Simulation summary

When the recoil ejection of HCl from the surface of α-quartz SiO2(0001) with 9.7 geminal silanols per nm², then modified (added HCl: 0.7 per nm²) (kick along the outward normal to the group HCl as a whole, which has no covalent bonds to the surface and whose Cl is outermost, 1.44 nm² cell at 0 K) is calculated with r²SCAN, the Cl-H bond length within the group (before the kick) is 1.34 Å, the H-O distance at its nearest contact with the surface (before the kick) is 1.62 Å, the net Bader (AIM) charge on the group in the pre-recoil state is -0.02 e and the QTAIM charge of the kicked Cl atom prior to the kick is -0.48 e.